crystal  case  method  remark  result
La2Si2O7 in non-crystalline form  reaction La-O + HF → La-F + H-O of one molecule with one La-O bond, at one 2.46 Å bond picked as typical, with the attacked La bonded to 6 O, and the leaving O to 1 Si and 2 La at angles of 120° and 132° to the bond, in the product  r2SCAN+rVV10  a learned potential made the glass; other bonds change too; the molecule falls apart with no barrier  Bader charge on the attacked La atom 2.27 e; partial charge (Bader) on the leaving O -1.52 e; QTAIM charge of the molecule's F atom -0.79 e; QTAIM charge of the transferred H atom 0.69 e
adsorbate-free TiN(100)  ordered monolayer of the amine C6H7N (R-NH2 → RNH2*, R = phenyl)  BEEF-vdW on rev-vdW-DF2 geometries  this kind of calculation missed its lab check  surface density that minimises the energy per adsorbed molecule (3.2, 3.74 and 4.48 compared) 3.20 molecules/nm²
amorphous In-Ga-Zn-O (In:Ga:Zn = 5:1:6)  Zn atom (neighbours O at 1.98, 2.00, 2.02 and 2.07 Å; nearest metal Zn at 2.71 Å; 1.96 Å from the defect) at an O vacancy (charge +1; the missing O was bonded to 1 In, 1 Ga and 2 Zn; nearest metals Ga at 1.9 Å, In at 2.0 Å, Zn at 2.0 Å, Zn at 2.8 Å and Zn at 2.9 Å)  LAK on r2SCAN geometries  a learned potential made the glass; it may ionize in a larger cell; this form is never the stable one in HSE06  atomic s spin population ρs in the PAW sphere 0.006 electrons; p spin population ρp inside the atom's PAW sphere 0.008 electrons; d-projected spin population within the atomic PAW sphere 0.011 electrons
elementary step SiHCl3* → SiHCl2* + Cl* at the Ni/Si-terminated (111) surface of NiSi  -  RPBE//rev-vdW-DF2  not checked against measurements  reaction energy E_rxn, non-interacting separate adsorbates -1.21 eV
gaseous Ru(OH)2⁻  quartet, anion of: dihydroxoruthenium  ωB97X-D3(BJ)  -  Hirshfeld partial charge on ruthenium -0.13 e; Hirshfeld group charge of each hydroxido ligand -0.44 e; Hirshfeld Nα − Nβ for the Ru atom 2.73; Hirshfeld spin density on each hydroxide ligand 0.13
amorphous In-Zn oxide (In:Zn = 1:2)  In atom (bonded to 5 O at 2.05 to 2.17 Å), defect-free, quenched sample 1  HSE06 on r2SCAN geometries  such values missed their lab check, which had only other elements; a learned potential made the glass  indium-115 quadrupolar coupling C_Q 114 MHz
gas-phase dissociative ionization e⁻ + Ru(acac)(CO) → Ru(acac)⁺ + CO + 2 e⁻  acac: acetylacetonato  PBE0-D3(BJ)//ωB97X-D3(BJ)  not checked against measurements  thermochemical onset at 0 K 9.07 eV
H2S adsorbed on bare bixbyite-structured Y2O3(111)  molecularly adsorbed at 0.52 per nm²  ωB97M-V//r2SCAN+rVV10  not checked against measurements; at best metastable, as a reacted form is lower in r2SCAN+rVV10  adsorption energy E_ads (negative = exothermic) -0.36 eV
amorphous In-Ga-Zn-O (In:Ga:Zn = 3:1:1)  O atom (bonded to 3 In and 1 Ga; 2.68 Å from the defect) at interstitial H (charge +1; as a hydroxyl; nearest metals In at 2.6 Å, Zn at 2.7 Å, In at 2.7 Å, Ga at 2.7 Å and In at 2.8 Å)  r²SCAN  not checked against measurements; a learned potential made the glass; without the cell's charged background, about 0.2 eV higher per unit of positive charge; with the core hole its sign may differ  initial-state O 1s core-level shift (CLS) from the mean O binding energy in the defect-free film 0.94 eV; initial-state O 1s core-level binding energy shift relative to the same atom in the defect-free structure 0.07 eV
amorphous Al2O3 with 7.2 OH per nm²  O atom (bonded to C and Ti, and to Al of the surface) of intact adsorbed Ti(OMe)4, coverage 0.90 per nm²  r2SCAN ΔSCF on r2SCAN+rVV10 geometries  not checked against measurements; one small patch, and a learned potential made the glass; the surface is metastable, as it has a lower form  core-level O 1s binding-energy shift (relative to O bonded to C and Ti in gaseous Ti(OMe)4) 0.70 eV; initial-state part of the O 1s shift (relative to O bonded to C and Ti in gaseous Ti(OMe)4) 1.34 eV; final-state (screening) part of the O 1s shift (relative to O bonded to C and Ti in gaseous Ti(OMe)4) -0.64 eV
cyclo-CH2CH2CH2CH2CH2CH adsorbed on Mo(321)  -  r2SCAN+rVV10//rev-vdW-DF2  the same calculation in rev-vdW-DF2 missed its lab check  ΔEf [CH4(g)/H2(g) reference] 3.47 eV
hydroxylated m-HfO2(-111) with terminal and bridging OH coverages of 2.3 and 2.3 nm⁻²  Si atom (in ClSi; bonded to Cl, and to 2 O of the surface) of reacted SiCl2 (split into ClSi (on Hf and O) and Cl (on Hf)), adsorption density 0.76 nm⁻²  PBEsol ΔSCF on r2SCAN+rVV10 geometries  its lab check passed, but had no case like this; other products may be lower  Si 2p3/2 XPS peak position on a binding-energy scale zeroed at the adsorbate-free surface's vacuum level and calibrated with one measured line 106.61 eV
amorphous InZnO_x (In/Zn = 5/1)  O atom (bonded to 3 In and 1 Zn; to 4 In and 1 Zn without the defect; 3.24 Å from the defect) at an O vacancy holding one H (charge +1; as H on metal; the missing O was bonded to 4 In; nearest metals In at 2.0 Å, In at 2.2 Å, In at 2.8 Å, In at 3.0 Å and In at 3.6 Å)  r²SCAN  such values missed their lab check; a learned potential made the glass  ¹⁷O C_Q 1.20 MHz; EFG tensor asymmetry 0.62
gaseous RhCl2(NH2)  name: amidodichlororhodium  ωB97X-D3(BJ)  a ground state's spin is unsure  center–ligand internuclear distance R(Rh–Cl) 2.177 angstrom; Rh–N distance 1.762 angstrom; angle subtended at Rh by two Cl atoms 123 deg; smallest angle subtended at rhodium by its chlorine and nitrogen neighbours 118 deg; max. bond angle Cl-Rh-N 119 deg
reaction Rh(cod)(Cp)* + H* → Rh(cod)* + CpH* on Rh(111)  cod: 1,5-cyclooctadiene  harmonic transition-state theory on rev-vdW-DF2  this method missed its lab check on barriers; the path may rise further; only an estimate, as no saddle converged  log10(kf/s⁻¹) at 200 °C, per site at unit coverages 2.5; log10(kf/s⁻¹) at 300 °C, per site at unit coverages 4.3; log10(kf/s⁻¹) at 400 °C, per site at unit coverages 5.6; log10(k_rev/s⁻¹) at 300 °C, per site at unit coverages -7.2
low-density amorphous InGaZnO4 (5.53 g/cm³)  O atom (bonded to 1 In, 1 Ga and 1 Zn; 3.86 Å from the defect) at an O vacancy (charge 0; the missing O was bonded to 1 In and 2 Ga; nearest metals Ga at 1.5 Å, In at 1.7 Å, Ga at 2.5 Å, Zn at 3.3 Å and In at 3.4 Å)  HSE06 on r2SCAN geometries  such values missed their lab check; a learned potential made the glass  ¹⁷O C_Q 5.37 MHz